DFT results

- bare W(110) versus amorphous SiO2 with 4.1 OH per nm², initial uptake of TaCl5 after the inhibitor aniline (100 Pa; a layer with a one-molecule gap in each cell wherever it stays), precursor at 10 Pa: transition-state theory on rev-vdW-DF2//r²SCAN+rVV10 (no better than guessing on published processes) (remark: this method missed its lab check on sticking probabilities; first steps on ideal surfaces, not a film's selectivity; one patch of a glass that a learned potential made; the slab has a lower form; this approach missed its lab check on selectivity; uptake on W(110) may be too high) orders of magnitude by which uptake on W(110) is faster than on SiO<sub>2</sub> at 250 °C 0.4, orders of magnitude by which uptake on W(110) is faster than on SiO<sub>2</sub> at 400 °C 0.8, orders of magnitude by which uptake on W(110) is faster than on SiO<sub>2</sub> at 550 °C 1.0